Computed values

Task: estimate the transition-state theory on optB88-vdW//r2SCAN+rVV10 result for the reaction O-H* + HfCl4 → O-HfCl3* + HCl at a full inhibitor layer of acetic acid (bound by AcOH + OH* → C2H3O2* + H2O; 5.6 per nm²), less one molecule per cell, on Cu2O(100) slab with 5.6 bridge-bonded OH per nm² (native Cu oxide model) (lateral cell area 1.43 nm², under 10 Pa of gas) (remark: not checked against measurements; an unconfirmed saddle; with estimated vibrations).
Answer: log10 of the site-normalized net reaction rate in s⁻¹ at 150 °C, with competing channels neglected -2.4, log10 of the site-normalized net reaction rate in s⁻¹ at 250 °C, with competing channels neglected 0.6 and log10 of the site-normalized net reaction rate in s⁻¹ at 350 °C, with competing channels neglected 2.3

Task: estimate the rev-vdW-DF2 result for BNB adsorbed on Ru(10-15) (remark: this method missed its lab check).
Answer: ΔE_f (vs. BH3(g), NH3(g), H2(g)) -4.00 eV

Q: What does scalar-relativistic LDA give for the F + Y system (two neutral atoms in free space) (lowest-energy state found, with respect to the isolated atoms) (remark: not checked against measurements)?
A: The pair potential V(r) at r = 0.45 Å is 974.0 eV, the pair potential V(r) at r = 0.5 Å is 726.9 eV, the pair potential V(r) at r = 0.6 Å is 417.8 eV, the pair potential V(r) at r = 0.7 Å is 238.5 eV, the pair potential V(r) at r = 0.8 Å is 136.1 eV and the pair potential V(r) at r = 0.9 Å is 78.42 eV.

Task: estimate the RPBE result for a single Mo adatom on Co(0001) with Sb in a quarter of its top layer (remark: the adatom is metastable, as it's lower once it enters or rearranges the surface; the added element's arrangement is assumed).
Answer: ΔE for adatom–surface atom exchange -1.862 eV

Task: estimate the r2SCAN result for Cl on the Al site in cubic RhAl (Pm$\bar{3}$m).
Answer: point-defect relaxation volume from a 216-site supercell calculation 7.2 Å^3, shortest defect–Rh distance 2.69 angstrom and QTAIM charge of the Cl defect atom -0.54 e

Q: What does rev-vdW-DF2//r2SCAN+rVV10 give for SiH(NMe2)3 adsorbed on bare Si0.5Ge0.5(100), with buckled dimers (p(2×2)) (non-dissociative adsorption, θ = 0.82 nm⁻²) (remark: the same calculation in r2SCAN+rVV10 missed its lab check; one random arrangement of the alloy)?
A: The E_ads (negative for stable adsorption) is -1.43 eV.

Q: What does rev-vdW-DF2 give for surface-bound CN on the (111) facet of copper (periodic surface cell of 0.9 square nanometres) (remark: the surface itself rearranges; at best metastable in rev-vdW-DF2)?
A: The work function for an areal density of 6.7 adsorbates per nm² is 7.12 eV and the Bader net charge per adsorbed species (mean) at 6.7/nm² is -0.57 e.

Task: estimate the harmonic transition-state theory on r2SCAN+rVV10//rev-vdW-DF2 result for the reaction Al(CH3CH(CH2)CH3)2(EtCp)* → Al(CH3CH(CH2)CH3)(EtCp)* + CH3CH(CH2)CH3* on Al/Co-terminated CoAl(110) (remark: the same calculation in rev-vdW-DF2 missed its lab check on barriers; the program warned about an electronic state; the slab's lower magnetic state isn't used).
Answer: log10(k_f/s⁻¹) at 200 °C 9.6, log10(k_f/s⁻¹) at 300 °C 10.1, log10(k_f/s⁻¹) at 400 °C 10.5, log₁₀(k_−1/s⁻¹), reverse step, per site with θ = 1 for each reacting adsorbate, T = 300 °C 3.9 and log10 of the reactive uptake coefficient per gas-surface collision at T = 300 °C 0.0

Task: estimate the r2SCAN+rVV10 result for monoclinic (P21/c) ZrO2 with Y on 6.25% of the cation sites, Ga on 6.25% of the cation sites and compensating vacancies on 3.12% of the O sites (stress-free, one quasi-random Zr28Y2Ga2O62 cell).
Answer: effective coordination number around Y 6.7, average bond length of Y 2.266 angstrom, effective coordination number around Zr 6.5, average bond length of Zr 2.134 angstrom, effective coordination number around Ga 5.3 and average bond length of Ga 1.974 angstrom

Task: estimate the r2SCAN+rVV10 result for a substrate-free Hf0.5Zr0.5O2 film 8 cation layers thick, cut parallel to the (001) plane of the monoclinic P21/c crystal (Hf and Zr on alternating planes, each surface covered with 2 H2O per 27 Å² cell) (remark: not checked against measurements; sensitive to the arrangement of H).
Answer: effective coordination number in cation layer 1, counted from the surface with the higher vacuum level 6.6, effective coordination number in cation layer 2, counted from the surface with the higher vacuum level 6.7, effective coordination number in cation layer 3, counted from the surface with the higher vacuum level 6.7, effective coordination number in cation layer 4, counted from the surface with the higher vacuum level 6.7, effective coordination number in cation layer 5, counted from the surface with the higher vacuum level 6.7 and effective coordination number in cation layer 6, counted from the surface with the higher vacuum level 6.7

Task: estimate the r2SCAN+rVV10 result for the reaction O-H* + ZnCl2 → O-ZnCl* + HCl (first ligand exchange) on hydroxyl-covered β-Ga2O3(010) surface bearing 5.8 terminal and 5.8 bridging OH groups nm⁻² (1.37 nm² simulation cell).
Answer: bond distance of the new Zn-O bond in the product state 1.91 angstrom

Q: What does r2SCAN-D4/SMD//B3LYP-D4 give for the aqueous cleavage of the Ge-F bond of [GeF5-F]²⁻ by acid hydrolysis with H3O⁺ (dissociative mechanism, 3 additional explicit waters, etchant concentration 1 mol/L) (remark: this method missed its lab check)?
A: The Gibbs free energy of activation ΔG‡ at 25 °C for the greatest climb from the reactants or any previously reached minimum is 68.1 kJ mol⁻¹ and the log10 of the per-bond transition state theory rate in s⁻¹ at 25 °C in 1 M etchant is 0.9.

Q: What does HSE06 give for Co on In's site in bixbyite In2O3 (Ia-3) (in its lowest form at each charge) (remark: the supercell may bias an open shell's anisotropy; not checked against measurements)?
A: The strain derivative of the defect formation energy, dE_f/dε, for biaxial tension in the (001) plane, q = +1, E_F at the VBM is 131 meV/%, the dE_f/dε for uniaxial stress ∥ [110] (ε > 0 in tension, q = +1, E_F = E_VBM, min. over orientations) is 28 meV/% and the formation energy change per unit tensile strain under [110] uniaxial stress, highest value over orientations, q = +1, E_F at the valence band maximum is 61 meV/%.

Task: estimate the r2SCAN+rVV10//rev-vdW-DF2 result for monoclinic Zr7P4 (C2/m) (remark: not checked against measurements).
Answer: formation energy per atom (from solid Zr and black phosphorus) -1.32 eV per atom

Task: estimate the transition-state theory on ωB97M-V//r2SCAN+rVV10 with a CCSD(T) cluster correction result for the reaction Si2H6(g) + H* → SiH3* + SiH4(g) (exchange with a surface group; the molecule's Si atom gives one of its own H atoms to the leaving group, and takes the surface's) at a surface Si atom at a step's edge on H-passivated Si(001)-(2×1) with nonrebonded SB step edges (4.73 nm² simulation cell) (remark: not checked against measurements).
Answer: log10 of the reaction rate per free site in s⁻¹ from the gas at 1 Torr and 400 °C -9.1, log10 of the reaction rate per free site in s⁻¹ from the gas at 1 Torr and 600 °C -6.4, log10 of the reaction rate per free site in s⁻¹ from the gas at 1 Torr and 800 °C -4.7, log10 of the reaction rate per free site in s⁻¹ from the gas at 1 Torr and 1000 °C -3.5, log₁₀ of the first-order rate constant for reaction from the adsorbed state, in s⁻¹, at 400 °C -1.8 and log₁₀ of the first-order rate constant for reaction from the adsorbed state, in s⁻¹, at 600 °C 1.4

Q: What does PBEsol ΔSCF on r2SCAN+rVV10 geometries give for a C atom (in a molecule with no bond to the surface; bonded to 3 H and C) of intact adsorbed acetic acid on β-Si3N4(0001) with 6.0 NH2 and 6.0 NH per nm² (coverage 0.67 per nm²) (remark: not checked against measurements)?
A: The C 1s core-level shift (CLS) from the line of C with bonds to 3 H and to C in gas-phase AcOH is -1.93 eV.

Task: estimate the r2SCAN+rVV10 result for a 6-atom Mo cluster on monolayer 1T-SnS2 (lowest heaped or upright form).
Answer: d_min(Mo-Mo) in the cluster 2.41 angstrom, shortest distance to a surface S atom 2.29 angstrom, q_B(cluster) 3.25 e, Σm_Hirshfeld over the cluster atoms (spin only) 2.1 Bohr magnetons and cluster–support adhesion energy, E_adh (gas-phase cluster fixed in the adsorbed geometry as reference, positive for binding) 10.80 eV

Task: estimate the rev-vdW-DF2 result for a bilayer van der Waals heterostructure of SnS2 on ZrS2 in the antiparallel AbC BaC configuration (stacking sequence read from the bottom up, capital letters denote anions, lattice-matched by strain) (remark: not checked against measurements; sensitive to the choice of valence shells).
Answer: total energy relative to the AbC AcB stacking 14.19 meV per unit cell and interlayer spacing d (between the facing atomic planes) 3.013 angstrom

Task: estimate the r2SCAN-D4//ωB97X-D3(BJ) result for the gas-phase dissociation BCl(NEtMe) → B(NEtMe) + Cl (remark: not checked against measurements).
Answer: bond strength (BDE, 0 K) 4.14 eV

Q: What does RPBE on rescaled r2SCAN geometries give for one O atom captured by the C monovacancy in hexagonal WC (P-6m2) (6 W and 8 C around the oxygen atom) (remark: not checked against measurements)?
A: The interstitial O–vacancy binding energy without zero-point correction (positive = attractive) is 6.20 eV and the O–vacancy binding energy (relative to interstitial O, positive for attraction, with r2SCAN ZPE correction) is 6.25 eV.

Task: estimate the HSE06 result for interstitial Cl (Cl_i) in α-MoTe2 (chemical potentials referenced to the elemental phases) (remark: a lower state may be missing; not checked against measurements).
Answer: defect formation enthalpy with the Fermi energy at midgap 1.20 eV, favored charge state for the Fermi level at the gap center -1 e, defect formation energy at the valence band maximum (q = +1) 1.19 eV and defect formation energy at the valence band maximum (q = -1) 1.81 eV

Q: What does r2SCAN give for the (31-41) twin boundary in WC-type TaN?
A: The radius of the largest empty sphere, measured to the nearest atom center is 2.15 angstrom.

Task: estimate the r2SCAN result for an O atom (neighbours Ga at 1.87 Å (which has 5 O), Ga at 1.89 Å (5 O), In at 2.07 Å (5 O); 3.64 Å from the defect) at an O vacancy (charge +2; the missing O was bonded to 3 In; nearest metals In at 1.9 Å, In at 2.3 Å, In at 2.4 Å, In at 3.1 Å and Ga at 3.2 Å) in a-In-Ga-O (cation ratio In:Ga = 1:1) (remark: not checked against measurements; a learned potential made the glass; without the cell's charged background, about 0.2 eV higher per unit of positive charge; with the core hole its sign may differ).
Answer: ΔE_B(O 1s, initial state) with respect to the pristine-film O average -0.52 eV and ΔE_B(O 1s, initial state) with respect to the same site in the defect-free cell -0.73 eV

Q: What does PW6B95-D3(BJ)//ωB97X-D3(BJ) give for the gas-phase oxidative addition MoCp2 + CH4 → MoH(CH3)Cp2 (remark: the same calculation in ωB97M-V missed its lab check on transition metals' reaction enthalpies)?
A: The 298 K reaction enthalpy is -17.2 kJ mol⁻¹.

Task: estimate the B2GP-PLYP-D3(BJ)//ωB97X-D3(BJ) result for the SiCl3⁻ + NSi2H6 channel of dissociative attachment to SiCl3(NSi2H6) in the gas phase (remark: not checked against measurements).
Answer: thermochemical threshold at 0 K 2.18 eV

Q: What does HSE06 on r2SCAN geometries give for an O atom (bonded to 2 In and 2 Ga; 3.22 Å from the defect) at interstitial H (charge +1; as a hydroxyl; nearest metals Zn at 2.2 Å, In at 2.6 Å, Ga at 2.7 Å, In at 2.8 Å and Ga at 2.9 Å) in amorphous InGaZnO4 (a-InGaZnO4) (remark: such values missed their lab check; a learned potential made the glass)?
A: The C_Q (e²qQ/h) of ¹⁷O is 3.34 MHz.

Task: estimate the transition-state theory on r2SCAN+rVV10 result for the reaction Si-OH + HCl → Si-Cl + H2O of one molecule with one Si-OH bond in a-SiO2 (1 OH per 6 Si, Si36O75H6 supercell) (for cleavage of one typical Si–O bond of length 1.62 Å, Si center bound to 4 O, departing O bound to 1 H and 1 Si, Si–O–H angle 115°) (remark: not checked against measurements; the glass is a bond-switching model; rough, as the saddle's unstable mode wasn't resolved; leaves out any barrier to the bond's final parting; no tunnelling or back reaction).
Answer: log10 of the pre-exponential factor in s⁻¹ at 25 °C, including the zero-point contribution 11.1, log₁₀ k (k in s⁻¹, from the reactant complex, 400 °C) 3.1, log10 per-bond rate (s⁻¹, equilibrated with 1 bar of gas, 400 °C) -3.5, log10 of the pre-exponential factor in s⁻¹ at 400 °C, including the zero-point contribution 11.5, log₁₀ k (k in s⁻¹, from the reactant complex, 900 °C) 6.7 and log10 per-bond rate (s⁻¹, equilibrated with 1 bar of gas, 900 °C) 0.1

Task: estimate the LAK on r2SCAN geometries result for Se-doped GaN (P63mc, 2.08% of N sites substituted, 9.2×10²⁰ cm⁻³) (periodically repeated neutral dopants, lattice constants fixed at the undoped r2SCAN values, no SOC) (remark: the same calculation in HSE06 missed its lab check).
Answer: free-carrier optical mass for light polarised along c (rigid-band host, equal electron concentration) 0.390 m₀ and optical effective mass perpendicular to the c axis (undoped host, rigid bands, same electron concentration) 0.437 m₀

Q: What does ωB97M-V//ωB97X-D3(BJ) give for gaseous MnI2 (name: manganese diiodide) (remark: not checked against measurements; probably a little low, as the bonds to iodine come out too short)?
A: The VEA is 1.80 eV and the first VDE of the corresponding monoanion is 1.83 eV.

Q: What does r2SCAN+rVV10 give for P21/c HfO2 with 6.25% of the cations replaced by Ti (coherent with the (111) plane of the polar phase at -1% biaxial strain, in its own most stable orientation, one SQS supercell (Hf30Ti2O64)) (remark: not checked against measurements; the monoclinic phase is strongly distorted)?
A: The orientationally averaged static dielectric constant, clamped cell is 22.6, the ε_zz(0) at fixed strain, z along the film normal, long axis ≈55° and twofold axis ≈55° from z, z within its acute angle is 20.3, the one third of the trace of the optical dielectric tensor is 4.66, the ε_min^S (static, smallest principal value) is 15.4, the intermediate principal clamped static permittivity ε^S is 22.0 and the largest eigenvalue of the static dielectric tensor at fixed strain is 30.3.

Task: estimate the ωB97M-V//r2SCAN+rVV10 result for the reaction O-H* + Ti(OiPr)4 → O-Ti(OiPr)3* + iPrOH (first ligand exchange) on hydroxylated (-111) surface of monoclinic HfO2, bearing 2.3 terminal and 2.3 bridging OH groups per square nanometre (1.31 nm² simulation cell) (remark: r2SCAN+rVV10 missed its lab check on barriers; includes a rearrangement after desorption).
Answer: energetic span of the reaction path, desorption included (largest rise from any state to a later one) 0.81 eV

Q: What does r2SCAN-D4//ωB97X-D3(BJ) give for an intermediate of the gas-phase ligand exchange Ti(N(CH3)2)4 + AlH3 → TiH(N(CH3)2)3 + AlH2(N(CH3)2) (total spin 0, having both the existing and the new bonds) (remark: not checked against measurements)?
A: The H − H(separated reactants) at 298 K is -142.7 kJ mol⁻¹.